RbPu2Cl7 [Cmmm] by r²SCAN+rVV10 → effective mass of electrons 6.70 m_e
C12H13NO3S [P21] by r²SCAN+rVV10 → effective mass of electrons 6.60 m_e
NaCa2GaF8 [Cmmm] by r²SCAN → effective mass of electrons 0.61 m_e
C14H9MnO7 [P-1] by r²SCAN+rVV10 → effective mass of electrons 24.00 m_e
CmCoH6 [R-3m] by r²SCAN → effective mass of electrons 0.55 m_e
BaCaSn [P4/nmm] by r²SCAN → effective mass of electrons 0.22 m_e
La2PdSe3 [Pnma] by r²SCAN+rVV10 → effective mass of electrons 1.10 m_e
CsGeBrF2 [P21/m] by r²SCAN+rVV10 → effective mass of electrons 0.86 m_e
BiRuSbO6 [P-31c] by r²SCAN → effective mass of electrons 7.80 m_e
C10H7BF2 [P21/c] by r²SCAN+rVV10 → effective mass of electrons 12.00 m_e
RaLaFeO4 [I4mm] by r²SCAN+U → effective mass of electrons 28.00 m_e
C4H3O2N2I [P21] by r²SCAN+rVV10 → effective mass of electrons 7.80 m_e